compound	space group	system	functional	remark	result
SrMgSi	Pnma	-2% uniaxial strain along [100]	r2SCAN meta-GGA	-	volume 25.0 Å³/atom
CdSc2CSn	P4/mmm	-	BEEF-vdW	-	density of states N(E) averaged over approximately EF ± 0.2 eV 0.288 states/eV per atom; polycrystalline shear modulus in the Voigt-Reuss-Hill approximation 57.67 GPa; E_VRH 141.6 GPa; elastic stiffness coefficient c11 185.8 GPa; elastic stiffness coefficient c12 41.54 GPa; elastic stiffness coefficient c13 45.37 GPa
CrRu3	Pm-3m	+0.8% uniaxial strain along [001]	LAK	-	volume 13.7 Å³/atom
AgC4N3	Ima2	at 6 GPa	rev-vdW-DF2	-	volume 12.5 Å³/atom
MgZn2	C2/c	+1.5% biaxial strain in the (001) plane, other dimensions held	DFT (PBEsol)	doubtful	mean biaxial stress (tension positive) 2.037 GPa
Zr2RuGe2	P4/mbm	-	r²SCAN+SOC	-	volume 17.5 Å³/atom
Ti3MoC4	R-3m	-	HSE03	-	calculated E_gap 0.00 eV
Ta2SnS6	P1	P1 order	r²SCAN+D3(BJ)	-	calculated E_gap 0.00 eV
CsCl-type PuSe	-	-	HSE06 hybrid DFT	-	density of states N(E) averaged over approximately EF ± 0.2 eV 0.427 states/eV per atom; spin polarization around the Fermi energy 100 %; largest local spin magnetic moment μ_spin 5.474 Bohr magnetons
ordered Mo0.5W0.5N2	P-6m2	+1% biaxial strain in the (11-20) plane	HSE06 hybrid DFT	-	average electron effective mass 0.56 m₀
NaMg2AlSeS3	Cm	-1% biaxial strain in the (010) plane	PET-OMat-S (machine-learned potential)	-	volume 23.9 Å³/atom
SiBr4	C2/c	-	mBEEF	-	median optical transition energy 9.886 eV